Within PBEsol, AlFe3Ge2 [P6/mmm] (spins ferromagnetic) is found to have a formation energy of -0.23 eV per atom.
LaCoAs [I41md] was studied in r²SCAN (remark: doubtful: a missing or small moment may come from starting with too little spin, or none), where its formation energy equals -0.87 eV per atom.
SnZr2 [I4/mmm] was studied in r²SCAN, where its formation energy equals -0.53 eV per atom.
Within MACE-MPA-0 (machine-learned potential), AlCo3S4 [I-42m] is found to have a formation energy of -0.45 eV per atom.
Within LDA, BaYMn4P4 [P4/mmm] (remark: doubtful) is found to have a formation energy of -0.96 eV per atom.
IrY3O [R-3c] was studied in r²SCAN, where its formation energy equals -1.73 eV per atom.
Within AM05, Ga2SrAsPO7 [R3] (remark: doubtful: it includes the strain energy of another functional's geometry) is found to have a formation energy of -1.85 eV per atom.
Within rev-vdW-DF2, VHf2S2Se4 [P3m1] is found to have a formation energy of -1.20 eV per atom.